Computed values

crystal  case  method  remark  result
a 5-atom Ni cluster on hydroxylated monoclinic HfO2(-111), with 2.3 terminal OH and 2.3 bridging OH per nm²  lowest form found, unreacted with the surface  DFT (PBEsol)  the same calculation in r2SCAN+rVV10 missed its lab check  island binding energy per atom with respect to well-separated adatoms (> 0 if bound) 0.29 eV; reaction energy for cluster(N) → cluster(N−1) + isolated adatom, all adsorbed 0.58 eV; per-atom energy with the bulk metal as zero 1.75 eV; cluster binding energy per atom with respect to atoms in vacuum (> 0 if bound) 3.71 eV
2-atom Sn cluster on CH3-terminated Si(111), with one CH3 per top-layer Si atom  lowest-energy structure found, unreacted with the surface  r²SCAN+rVV10  this method missed its lab check  island binding energy per atom with respect to well-separated adatoms (> 0 if bound) 1.02 eV; reaction energy for cluster(N) → cluster(N−1) + isolated adatom, all adsorbed 2.03 eV; cluster binding energy per atom with respect to atoms in vacuum (> 0 if bound) 1.44 eV